Calculations on a sheet of BiSbSeTe2 (space group Cm) (1 layer) with PET-OMat-S+D3(BJ) (machine-learned potential) yield a cleaving energy of 0.38 J/m2.
With HSE06, we obtain for the Ag-Cu compound AgCu₂ (space group I4/mmm, #139) a DOS near E_F (about ±0.4 eV) of 0.220 states/eV per atom.